When substitutional Sb on the Si site in akimotoite (MgSiO3) (substitution level 1/8) is calculated with PET-OMat-S (machine-learned potential), the energy of substitution is 6.27 eV.
When substitutional Ba on the Sr site in SrCoGa5 [P4/mmm] (substitution level 1/4) is calculated with r2SCAN+SOC, the energy of substitution is 0.90 eV.